According to r²SCAN, the W Σ5(310) GB with interstitial Si (site 2) and interstitial C (site 3) in a 3× supercell has an energy of segregation per defect of -1.28 eV, a grain boundary energy of 1.52 J/m^2, an excess free volume of 0.632 Å and a RA of 1.486 fΩ m².
According to LDA (CP2K, on a learned potential's structure, transmission mesh ang: 180), a Σ13(510) grain boundary in Cu with C in hole 2 has a RA of 0.4002 fΩ m².